DFT results

Crystal, Space group, Case, Method, Electron work function [eV]
Nd2Li2Si3, "Cmcm, #63", "(010) slab, terminated by a half layer of Nd, with 2 Si beneath", r²SCAN, 2.20
Sc2IrPt, P4/mmm, "(100) surface, ending in half a plane of Sc over IrPt", r²SCAN, 2.53
Zr3HfN4, "R-3m, #166", "(10-11) slab, N-terminated, with Zr and Hf beneath", r²SCAN, 3.97
MoW2Ta, "Immm, #71", "(011) slab, Ta-terminated, with W beneath", r²SCAN, 3.80
SnPtSc, "P-62c, #190", "(11-22) slab, Pt-terminated, with ScPt beneath", r²SCAN, 3.91
AgPd2Ca2, "Immm, #71", "(101) slab, terminated by a half layer of Ag, with Ca beneath", r²SCAN, 2.99
Ba6NiPd, P-31c, "(10-11) surface, ending in Ba over Ba and Pd", r²SCAN, 2.24
Fe2La2I, "P6_3/mmc, #194", "(10-13) slab, LaFe-terminated, with LaFe and I beneath", r2SCAN+rVV10, 2.89